DFT results

Task: estimate the PBEsol result for LaFeIn2 [Cmmm].
Answer: theoretical band gap E_g 0.00 eV

Task: estimate the PBEsol result for tetragonal TaRuCoAl [No. 99].
Answer: theoretical band gap E_g 0.00 eV